Within r²SCAN, Cu substituting for Ag (site 2 of 2) in monoclinic Sc₃PdAg₃O₈ (C2/m) (1 in 6) is found to have a lattice parameter a of 10.97 Å, a b-axis length of 6.283 Å, a lattice parameter c of 7.425 Å, an average bond length at the dopant site (2 nearest neighbors) of 1.856 Å and a lattice volume change on a per-atom basis of -1.283 %.
Neutral antisite Ge on the Si sublattice (site 1 of 3) in rhombohedral GeSi₃C (R3̄m) (40-atom cell) was studied in r2SCAN+SOC, where its N(E) within ~0.4 eV of E_F equals 0.054 states/eV per atom.
Within optB88-vdW, a neutral Hg vacancy defect (site 3 of 3) in tetragonal ordered Cd₀.₁₂₅Hg₀.₇₅Zn₀.₁₂₅Se (P4̄2m) (32-atom cell, from the pure elements) (remark: doubtful: it includes the strain energy of another functional's geometry) is found to have an energy of formation of 1.33 eV.
cubic ordered Cd₀.₂₅Hg₀.₇₅S (Pm3̄m) was studied in WC (remark: doubtful: the cell and its end members may not have kept one structure), where its excess enthalpy over a mechanical mixture of Fm3̄m CdS and Fm3̄m HgS equals 4.016 meV atom⁻¹.
Neutral antisite Ga on the Sb sublattice (site 3 of 3) in triclinic Ga₆AlAs₄Sb₃ (P1) (28-atom cell, from the pure elements) was studied in LDA (remark: doubtful: it includes the strain energy of another functional's geometry), where its energy of formation equals 1.20 eV.
N substituting for O (site 3 of 4) in monoclinic Ti₆O₇ (C2/m) (1 in 14) was studied in GFN1-xTB (tight binding), where its N(E) within ~0.4 eV of E_F equals 1.243 states/eV per atom.
Within r²SCAN, monoclinic ordered In₀.₂₅Al₀.₇₅As₀.₂₅Sb₀.₇₅ (Cm) is found to have a direction-averaged hole mass m_h (harmonic mean) of 0.177 m_0.
The (010) surface plane of monoclinic HfNb₂Sn (P2₁/m) (5.4 Å film) was studied in HSE12s (remark: doubtful: it includes the strain energy of another functional's geometry), where its surface formation energy equals 2.15 J m-2.